According to PBEsol on rescaled r2SCAN geometries, AuAl2 (Fm-3m) has a bulk N(EF) of 0.302 states/(eV atom).
At the PBEsol on rescaled r2SCAN geometries level, ScAl (Pm-3m) shows a bulk N(EF) of 0.380 states/(eV atom).